First-principles data

Q: What does r2SCAN with spin-orbit coupling give for Lu₂Se₂ClF (Cmcm, #63)?
A: The r²SCAN spin-splitting energy ΔE at the VBM is 0.000 meV, the r2SCAN-calculated Rashba SOC parameter α of the VB edge is 0.00 eV Å, the spin splitting at the bottom of the conduction band with the r2SCAN meta-GGA is 0.000 meV, the Rashba parameter at the conduction band minimum (r2SCAN) is 0.00 eV Å and the valley splitting Δ_v of the valence band edge at the r²SCAN level is 0.000 meV.

Task: estimate the r2SCAN with spin-orbit coupling result for tetragonal BiOI (P4/nmm).
Answer: r²SCAN spin-splitting energy ΔE at the VBM 0.000 meV, r2SCAN-calculated Rashba SOC parameter α of the VB edge 0.00 eV Å, spin splitting at the bottom of the conduction band with the r2SCAN meta-GGA 0.000 meV, Rashba parameter at the conduction band minimum (r2SCAN) 0.00 eV Å and valley splitting Δ_v of the valence band edge at the r²SCAN level 0.000 meV

Q: What does r2SCAN with spin-orbit coupling give for Tl₂Ag₂ThTe₄ (C2/m, #12)?
A: The r²SCAN spin-splitting energy ΔE at the VBM is 0.000 meV, the r2SCAN-calculated Rashba SOC parameter α of the VB edge is 0.00 eV Å, the spin splitting at the bottom of the conduction band with the r2SCAN meta-GGA is 0.000 meV, the Rashba parameter at the conduction band minimum (r2SCAN) is 0.00 eV Å and the valley splitting Δ_v of the valence band edge at the r²SCAN level is 0.000 meV.

Q: What does r2SCAN with spin-orbit coupling give for Sr₂GaHf₂N₅ (P3m1, #156)?
A: The r²SCAN spin-splitting energy ΔE at the VBM is 0.000 meV, the r2SCAN-calculated Rashba SOC parameter α of the VB edge is 0.00 eV Å, the spin splitting at the bottom of the conduction band with the r2SCAN meta-GGA is 1 meV, the Rashba parameter at the conduction band minimum (r2SCAN) is 0.09 eV Å and the uniaxial spin fraction at the CB edge (r2SCAN) is 97 %.

Q: What does r2SCAN with spin-orbit coupling give for Tl₃VO₄ (I4̄3m, #217)?
A: The r²SCAN spin-splitting energy ΔE at the VBM is 0.000 meV, the r2SCAN split-off energy at the conduction band minimum is 0.428 eV, the spin splitting at the bottom of the conduction band with the r2SCAN meta-GGA is 0.000 meV, the Rashba parameter at the conduction band minimum (r2SCAN) is 0.00 eV Å and the valley splitting Δ_v of the valence band edge at the r²SCAN level is 0.000 meV.